When orthorhombic C4H7ClN2Na2O4S (space group No. 74) is calculated with r2SCAN+rVV10, the ⟨V_Bader⟩(Cl) is 33.1 Å³.
When monoclinic AlCa2SbO6 (space group No. 14) is calculated with r2SCAN meta-GGA, the ⟨V_Bader⟩(Ca) is 11.1 Å³, the ⟨V_Bader⟩(Al) is 3.2 Å³, the ⟨V_Bader⟩(Sb) is 8.5 Å³ and the ⟨V_Bader⟩(O) is 12.7 Å³.
We ran r2SCAN meta-GGA on tetragonal AuAgYSi2 (space group No. 119) and found that its ⟨V_Bader⟩(Y) is 15.9 Å³, its ⟨V_Bader⟩(Ag) is 18.1 Å³, its ⟨V_Bader⟩(Au) is 22.6 Å³ and its ⟨V_Bader⟩(Si) is 17.4 Å³.
We ran r2SCAN+rVV10 on CsCuUSe3 (space group Cmcm) and found that its ⟨V_Bader⟩(Cs) is 36.7 Å³, its ⟨V_Bader⟩(Cu) is 14.7 Å³, its ⟨V_Bader⟩(U) is 20.4 Å³ and its ⟨V_Bader⟩(Se) is 33.9 Å³.
We ran r2SCAN+rVV10 on tetragonal Bi2GaCa (space group No. 123) and found that its ⟨V_Bader⟩(Ca) is 14.8 Å³, its ⟨V_Bader⟩(Ga) is 24.7 Å³ and its ⟨V_Bader⟩(Bi) is 34.8 Å³.
When Si2BAs (space group I-42d) is calculated with r2SCAN meta-GGA, the ⟨V_Bader⟩(Si) is 10.2 Å³, the ⟨V_Bader⟩(B) is 18.1 Å³ and the ⟨V_Bader⟩(As) is 26.3 Å³.
We ran r2SCAN meta-GGA on triclinic FeP3 (space group No. 2) and found that its ⟨V_Bader⟩(Fe) is 10.0 Å³ and its ⟨V_Bader⟩(P) is 15.0 Å³.
When tetragonal SnRh6Ta (space group No. 123) is calculated with r2SCAN meta-GGA, the ⟨V_Bader⟩(Ta) is 11.9 Å³, the ⟨V_Bader⟩(Rh) is 15.3 Å³ and the ⟨V_Bader⟩(Sn) is 14.3 Å³.
We ran r2SCAN meta-GGA on monoclinic Pt4Mg4Si3 (space group No. 15) and found that its ⟨V_Bader⟩(Mg) is 6.1 Å³, its ⟨V_Bader⟩(Pt) is 30.0 Å³ and its ⟨V_Bader⟩(Si) is 13.6 Å³.
When orthorhombic SnNiS (space group No. 29) is calculated with r2SCAN meta-GGA, the ⟨V_Bader⟩(Ni) is 12.5 Å³, the ⟨V_Bader⟩(Sn) is 19.5 Å³ and the ⟨V_Bader⟩(S) is 19.0 Å³.
We ran r2SCAN meta-GGA on Zr2NiP (space group Amm2) and found that its ⟨V_Bader⟩(Zr) is 14.9 Å³, its ⟨V_Bader⟩(Ni) is 16.9 Å³ and its ⟨V_Bader⟩(P) is 20.0 Å³.
When triclinic Na4PuO4(OH)3·2H2O (space group No. 2) is calculated with r2SCAN+U, the ⟨V_Bader⟩(Na) is 8.5 Å³, the ⟨V_Bader⟩(Pu) is 13.4 Å³, the ⟨V_Bader⟩(O) is 18.2 Å³ and the ⟨V_Bader⟩(H) is 2.0 Å³.
When CsCl-type MgEr is calculated with r2SCAN meta-GGA, the ⟨V_Bader⟩(Er) is 26.1 Å³ and the ⟨V_Bader⟩(Mg) is 27.1 Å³.
We ran r2SCAN+U on MnOF (space group Pm) and found that its ⟨V_Bader⟩(Mn) is 8.0 Å³, its ⟨V_Bader⟩(O) is 13.0 Å³ and its ⟨V_Bader⟩(F) is 12.4 Å³.
When monoclinic ErBa2Cl7 (space group No. 14) is calculated with r2SCAN+rVV10, the ⟨V_Bader⟩(Ba) is 25.7 Å³, the ⟨V_Bader⟩(Er) is 14.4 Å³ and the ⟨V_Bader⟩(Cl) is 29.5 Å³.
We ran r2SCAN meta-GGA on tetragonal CaN2 (space group No. 139) and found that its ⟨V_Bader⟩(Ca) is 11.8 Å³ and its ⟨V_Bader⟩(N) is 13.4 Å³.